Ir(EtCp)(CO)2 adsorbed on Ir(111) precovered with 5.6 CO per nm², 1.61 nm² cell; rev-vdW-DF2 (remark: this method missed its lab check on clean surfaces; an adsorbate's ring lies on the surface, and has nearly left its metal; it binds differently on the clean surface); change in adsorption energy from the clean surface (positive if weaker): 0.98 eV
Mo(CH₂CHCH₂)₄ adsorbed on O-precovered Mo(110) with 11.4 O atoms per nm², 1.75 nm² cell; r2SCAN+rVV10//rev-vdW-DF2 (remark: the same calculation in rev-vdW-DF2 missed its lab check on clean surfaces; the layer has a lower arrangement that the search missed; it binds differently on the clean surface); change in adsorption energy from the clean surface (positive if weaker): 1.60 eV
CH₂CH₂OH on Rh(111) in the presence of preadsorbed acac (1.9 ligands/nm²), 1.57 nm² cell, acac: acetylacetonate; rev-vdW-DF2 (remark: this method missed its lab check on clean surfaces; the clean surface's cell may differ in width); change in adsorption energy from the clean surface (positive if weaker): -0.24 eV
CH3CHI adsorbed on Ru(0001) precovered with 1.3 hfac per nm², 1.59 nm² cell, hfac: hexafluoroacetylacetonate; rev-vdW-DF2 (remark: this method missed its lab check on clean surfaces; the clean surface's cell may differ in width); change in adsorption energy from the clean surface (positive if weaker): -2.00 eV
Al(C2H5)3 adsorbed on Al/Sc-terminated Al3Sc(111) precovered with 2.5 Me-amd per nm², 2.03 nm² cell, Me-amd: N,N'-dimethylacetamidinate; RPBE//rev-vdW-DF2 (remark: the same calculation in rev-vdW-DF2 missed its lab check on clean surfaces; the layer rearranges into a higher form than its reference, and a lower one may exist; the clean surface's cell may differ in width); change in adsorption energy from the clean surface (positive if weaker): 1.06 eV
TaF₄/TaSi₂(101̄2) (Si-terminated, Si precoverage 15.7 nm⁻²), 1.53 nm² cell; rev-vdW-DF2 (remark: this method missed its lab check on clean surfaces; the surface itself rearranges; the layer rearranges into a lower form than its reference; the layer is metastable; the clean surface was searched harder than the layer); change in adsorption energy from the clean surface (positive if weaker): 0.48 eV
SiH₃SiHSiH₃ adsorbed on a silicon-terminated CoSi₂(111) slab precovered with 9.0 chlorine atoms per nm², 1.12 nm² cell; RPBE//rev-vdW-DF2 (remark: the same calculation in rev-vdW-DF2 missed its lab check on clean surfaces; the layer rearranges into a higher form than its reference, and a lower one may exist; a bond is so stretched that an adsorbate may be little more than its pieces; an adsorbed state may be short-lived; may include a further rebuilding of the surface; the clean surface was searched harder than the layer); change in adsorption energy from the clean surface (positive if weaker): 3.61 eV
Cu(Me-amd) adsorbed on Al-terminated θ-CuAl2(001) precovered with 2.7 CH3CH(CH2)CH3 per nm², 1.46 nm² cell, Me-amd: N,N'-dimethylacetamidinate; r2SCAN+rVV10//rev-vdW-DF2 (remark: the same calculation in rev-vdW-DF2 missed its lab check on clean surfaces; the surface itself rearranges; an adsorbed state may be short-lived; the search may have missed a lower arrangement of the layer); change in adsorption energy from the clean surface (positive if weaker): -0.22 eV
WOCl₄ adsorbate on tetragonal WSi₂(112) (Si termination) precovered with N(CH₃)₂ at 3.2 nm⁻², 1.24 nm² cell; RPBE//rev-vdW-DF2 (remark: the same calculation in rev-vdW-DF2 missed its lab check on clean surfaces; an adsorbed state may be short-lived); change in adsorption energy from the clean surface (positive if weaker): 1.11 eV